We ran r2SCAN+rVV10 on Si on B's site in h-BN [P63/mmc] and found that its silicon Bader net charge at a total defect charge of +1 is 3.21 e, its silicon Bader net charge at a total defect charge of 0 is 2.46 e and its silicon Bader net charge at a total defect charge of -1 is 2.28 e.

We ran r2SCAN+rVV10 on a top Si atom (originally bonded to 4 O) carrying 4 CF3COO (the surface has 4 H on its O atoms) on amorphous SiO2 with 1.4 free OH groups per square nanometre (1.45 nm^2 surface supercell) (remark: a state may be metastable; another bridge of the slab opens too; one patch of a glass that a learned potential made; the site is in a strained three-membered ring; the surface is metastable, as it has a lower form) and found that its Bader charge on Si is 3.35 e, its summed ligand Bader charge is -3.37 e, its outward atomic displacement of Si is 2.46 Å, its shortest surface bond of the Si atom is 1.60 Å and its number of unbroken bonds between the Si atom and the surface is 1.

We ran r²SCAN on silicon at an interstitial site in B4C (boron carbide) [Cm, No. 8] (remark: the guest may have taken a host atom's site) and found that its silicon Bader net charge at a total defect charge of 0 is 2.54 e and its silicon Bader net charge at a total defect charge of -2 is 2.73 e.

We ran r²SCAN on silicon at an interstitial site in corundum (alumina) and found that its silicon Bader net charge at a total defect charge of +4 is 3.33 e, its silicon Bader net charge at a total defect charge of +3 is 2.50 e, its silicon Bader net charge at a total defect charge of +2 is 1.79 e, its silicon Bader net charge at a total defect charge of 0 is 0.29 e, its silicon Bader net charge at a total defect charge of -2 is -1.35 e and its silicon Bader net charge at a total defect charge of -4 is -2.71 e.

We ran r²SCAN on silicon at an interstitial site in tetragonal perovskite lead titanate and found that its silicon Bader net charge at a total defect charge of +4 is 3.12 e.

We ran r²SCAN on interstitial Si in InAl7N8 [Cm] (an ordered alloy) (remark: the guest may have taken a host atom's site) and found that its silicon Bader net charge at a total defect charge of +4 is 3.13 e.